Computed values

Within LDA+U, ZrVO4F (C2/m) (remark: doubtful) is found to have a directionally averaged hole effective mass (harmonic mean) of 5.023 mₑ.